Calculated properties

| formula | system | method | remark | result |
|---|---|---|---|---|
| unpassivated clean GaAs(110) surface | reaction As(CH3)3(g) → As(CH3)2* + CH3* (dissociative adsorption; As(CH3)2 goes to the As atom and CH3 to the Ga atom) at two bonded surface atoms (bare Ga and bare As), 1.35 nm² cell | r²SCAN+rVV10 | this method missed its lab check on barriers; a higher saddle may lie on the way; a lower path may exist | surface reaction barrier from the adsorbed reactant, E_act 2.57 eV; apparent barrier referenced to separated reactants 1.38 eV; reverse barrier height E_b,rev 2.42 eV |
| H-covered (111) surface of diamond | reaction Cl(g) + H* → HCl(g) (abstraction by a radical) at a surface C atom, 0.88 nm² cell | rev-vdW-DF2//r²SCAN+rVV10 | r2SCAN+rVV10 missed its lab check on barriers; no saddle was found | surface reaction barrier from the adsorbed reactant, E_act 1.15 eV |
| β-Si3N4(0001), surface coverage 6.0 NH2 nm⁻² and 6.0 NH nm⁻² | reaction N-H* + NiCp2 → N-Ni(C5H5)* + CpH (first ligand exchange), 1.50 nm² cell | r²SCAN+rVV10 | this method missed its lab check on barriers; a second program differs on some of this step's energies | surface reaction barrier from the adsorbed reactant, E_act 1.78 eV; apparent barrier referenced to separated reactants 1.27 eV; backward barrier from the adsorbed products 0.64 eV; overall kinetic barrier for reaction and desorption (largest cumulative climb between any state and a later one) 1.78 eV |
| hydroxylated α-Al2O3(0001) slab with a terminal OH density of 5.1 nm⁻² and a bridging OH density of 5.1 nm⁻² | etch step *Al + *OH + HCl(g) → *Al-Cl + H2O(g) (HCl turning OH into H2O), 1.37 nm² cell | rev-vdW-DF2//r²SCAN+rVV10 | not checked against measurements; a barrierless path may exist; a higher saddle may lie on the way; the saddle covers only a later part of the step | forward barrier from the starting geometry of the path 0.05 eV; ΔE‡ measured from the separated reactants -0.69 eV; overall barrier height (greatest energy of any state above any preceding one, desorption steps included) 0.78 eV |
| α-cristobalite SiO2(101) with 4.9 single silanols per nm² | reaction O-Co(acac)2* + H2O → O-Co(OH)(acac)* + Hacac (co-reactant's ligand exchange; following O-H* + Co(acac)3 → O-Co(acac)2* + Hacac; the grafted Co is bonded to one O and one OH of the surface), 1.63 nm² cell | rev-vdW-DF2//r²SCAN+rVV10 | r2SCAN+rVV10 missed its lab check on barriers; a lower path may exist; a spin crossing wasn't calculated | surface reaction barrier from the adsorbed reactant, E_act 0.96 eV; backward barrier from the adsorbed products 0.02 eV |
| vitreous La2Si2O7 | reaction Si-O + NH3 → Si-NH2 + H-O of one molecule with one Si-O bond, at one 1.62 Å bond picked for a low transition state, with the attacked Si bonded to 4 O, and the leaving O to 1 Si and 2 La at angles of 85° and 125° to the bond | r²SCAN+rVV10 | barely checked against measurements; a learned potential made the glass; other bonds change too; probably about 0.2 eV too low, to judge by coupled cluster on molecules; the search is unsure in glasses with a metal; the highest of 3 saddles; includes the molecule's move from another atom, where it may react more easily; a higher saddle may lie on the way | activation energy relative to the molecule's lowest-energy state next to the bond 1.54 eV |
| vitreous Al3O3N | reaction Al-N + H2 → Al-H + H-N of one molecule with one Al-N bond, at the bond with the lowest transition state found | r²SCAN on r²SCAN+rVV10 geometries | barely checked against measurements; a learned potential made the glass; probably about 0.2 eV too low, to judge by coupled cluster on molecules; the search is unsure in glasses with a metal | activation energy relative to the molecule's lowest-energy state next to the bond 0.56 eV |
| H-terminated Si0.5Ge0.5(100)-(2×1) with one H per dimer atom | etch step (*Ge)2(*SiH)Ge• + C2F6(g) → (*Ge)2(*SiH)GeF + CF3(CF2)(g) (the dangling bond taking F from C2F6), 1.22 nm² cell | HSE06-D3(BJ)//r²SCAN+rVV10 with a ωB97M-V cluster correction | r2SCAN+rVV10 missed its lab check on barriers; one random arrangement of the alloy; semilocal DFT tends to lower or remove radicals' barriers | E(TS) − E(adsorbed reactants) 1.74 eV; ΔE‡ measured from the separated reactants 1.54 eV; backward barrier from the surface-bound products 1.19 eV; overall barrier height (greatest energy of any state above any preceding one, desorption steps included) 1.74 eV |